Calculated properties

monoclinic Ag2InGaF6 (C2/m) (on the lattice of Ag2AuGaF6) was studied in hybrid DFT (HSE06), where its theoretical band gap equals 2.27 eV. Within PBE0, monoclinic KTlAu4Nb2S8 (Pm) is found to have a theoretical band gap of 2.87 eV. As measured, unstrained SiO2 (hexagonal, P3121) has a band gap of 8.9 eV (direct). Within BLYP, orthorhombic SiO2 (C2221) (+3% uniaxial strain along [001]) is found to have a theoretical band gap of 5.63 eV. Within hybrid DFT (HSE06), cubic MgTiIrIn (F-43m) is found to have a theoretical band gap of 1.23 eV. orthorhombic K2MgZnAu2Se4 (C222) was studied in GW (G₀W₀@r2SCAN), where its theoretical band gap equals 2.83 eV. Within hybrid DFT (HSE06), orthorhombic LuTaO4 (Cmcm) is found to have a theoretical band gap of 6.07 eV. Within r2SCAN+SOC, tetragonal Sr2RhGaN (P4/mmm) is found to have a theoretical band gap of 0.00 eV. tetragonal K2ZnCl4 (I4/mmm) was studied in hybrid DFT (HSE06), where its theoretical band gap equals 4.80 eV.